Computed values

Hf2TiC3 (P-3m1), neutral O interstitial, 24-atom cell; WC; electronic density of states near the Fermi level (within about 0.4 eV): 0.163 states/eV per atom
ordered W$_{0.5}$Mo$_{0.5}$Se$_{1.5}$Te$_{0.5}$ (C2/m, no. 12), freestanding sheet, 2-layer-thick film; PBE+D3(BJ); electron affinity: 3.6 eV